Simulation summary

LAK on r2SCAN geometries gives a Ga atom (bonded to 4 O at 1.80 to 1.90 Å) in amorphous InGaZnO4 of low density (5.24 g/cm³) (defect-free, quenched sample 3) (remark: such values missed their lab check; a learned potential made the glass) a ⁷¹Ga C_Q of 19.3 MHz.